First-principles data

CrCdF$_{4}$ (I4/mcm) by PET-OMat-S (machine-learned potential) → elastic tensor component C$_{44}$ 29.60 GPa
AlGaSc$_{2}$O$_{6}$ (R3) by MACE-MPA-0 (machine-learned potential) → elastic tensor component C$_{44}$ 77.98 GPa, polycrystalline Poisson's ratio ν (Hill average) 0.296, v$_{L}$ (polycrystal) 8.228 km/s, transverse sound velocity v$_{t}$ of the polycrystalline aggregate 4.428 km/s, Debye temperature from elastic constants 668.9 K
MgHgSeTe (P4/mmm) by PET-OMat-S (machine-learned potential) → elastic tensor component C$_{44}$ 19.54 GPa, polycrystalline Poisson's ratio ν (Hill average) 0.297, v$_{L}$ (polycrystal) 3.451 km/s, transverse sound velocity v$_{t}$ of the polycrystalline aggregate 1.853 km/s, Debye temperature from elastic constants 208.6 K
Pd$_{2}$NiFe$_{9}$ (P4/mmm) by MACE-MPA-0 (machine-learned potential) → elastic tensor component C$_{44}$ 110.4 GPa, polycrystalline Poisson's ratio ν (Hill average) 0.350, v$_{L}$ (polycrystal) 5.500 km/s, transverse sound velocity v$_{t}$ of the polycrystalline aggregate 2.645 km/s, Debye temperature from elastic constants 380.5 K
NbTaC (P-3m1) by DFT-r2SCAN (remark: doubtful) → elastic tensor component C$_{44}$ 113.0 GPa, polycrystalline Poisson's ratio ν (Hill average) 0.284, v$_{L}$ (polycrystal) 6.112 km/s, transverse sound velocity v$_{t}$ of the polycrystalline aggregate 3.357 km/s, Debye temperature from elastic constants 462.6 K
L10 CuNi by MACE-MPA-0 (machine-learned potential) → elastic tensor component C$_{44}$ 105.3 GPa, polycrystalline Poisson's ratio ν (Hill average) 0.316, v$_{L}$ (polycrystal) 5.175 km/s, transverse sound velocity v$_{t}$ of the polycrystalline aggregate 2.682 km/s, Debye temperature from elastic constants 396.3 K
PtSe (Fm-3m) by DFT-r2SCAN → elastic tensor component C$_{44}$ 18.17 GPa, polycrystalline Poisson's ratio ν (Hill average) 0.379
Ru$_{3}$Pd (Pm-3m) by PBE+D3(BJ) → elastic tensor component C$_{44}$ 209.3 GPa, polycrystalline Poisson's ratio ν (Hill average) 0.254, v$_{L}$ (polycrystal) 6.527 km/s, transverse sound velocity v$_{t}$ of the polycrystalline aggregate 3.746 km/s, Debye temperature from elastic constants 517.4 K